Simulation summary

Crystal & Symmetry & Functional & Debye characteristic temperature from elastic data [K] \\
\hline
GaMoO₄F & P4/nmm & PBEsol & 456.9 \\